DFT results

crystal	symmetry	system	theory	remark	result
bixbyite In2O3	Ia-3	Au substituting for In (site 1 of 2), 1 in 16	r2SCAN+D3(BJ)-ATM	-	substitution energy E<sub>sub</sub> 5.7 eV
Ca8Pt5Au	I-4	-	HISS	-	near-Fermi-level density of states (DOS, window half-width ≈ 0.4 eV) 0.341 states/eV per atom
V<sub>4</sub>Au<sub>2</sub>CN	P-3m1	silicon-on-carbon substitution, 1 in 4	r2SCAN+rVV10	-	substitution energy E<sub>sub</sub> 4.2 eV
Ti<sub>2</sub>Al	Pnma	(010)-oriented surface, 9.0 Å film	MS-B86bl	doubtful: it includes the strain energy of another functional's geometry	surface energy σ 2.0 J m⁻²
Mo<sub>2</sub>CSi	P-6m2	-	GGA-PBEsol	-	formation energy per atom -0.2 eV/atom
RuSn<sub>2</sub>	I4/mcm	iron-on-ruthenium substitution, 25% Fe	PBEsol+SOC	-	near-Fermi-level density of states (DOS, window half-width ≈ 0.4 eV) 0.686 states/eV per atom; net spin magnetisation per cell 2.223 μ_B; maximum local spin moment 2.037 μ_B; max. abs. orbital moment on a single atom 0.084 μ_B
Hf5TaC4N2	P-3m1	neutral Hf vacancy (site 3 of 3), 36-atom cell	r²SCAN	-	near-Fermi-level density of states (DOS, window half-width ≈ 0.4 eV) 0.185 states/eV per atom
ZrCuSiP	P4/nmm	neutral phosphorus-on-silicon antisite defect, 32-atom cell, from the pure elements	DFT-LDA	doubtful: it includes the strain energy of another functional's geometry	defect formation energy -0.4 eV
MgAg<sub>2</sub>GeTe<sub>4</sub>	I-42m	(100)-oriented surface, 9.5 Å film	HSE	-	surface energy σ 0.5 J m⁻²
Sr<sub>2</sub>TeBr<sub>2</sub>	R-3m	2D sheet, 2 layers	TASK	-	electron affinity 1.8 eV
delta-Pd<sub>2</sub>Al<sub>3</sub>	P-3m1	iridium-on-aluminum substitution (6-fold site), 1 in 18	SevenNet-l3i5 (machine-learned potential)	doubtful	substitution energy E<sub>sub</sub> 1.6 eV
Sc<sub>4</sub>Ni<sub>5</sub>Zn	P4/mmm	(110)-oriented surface, 6.6 Å film	GGA-PBEsol	-	near-Fermi-level density of states (DOS, window half-width ≈ 0.2 eV) 0.666 states/eV per atom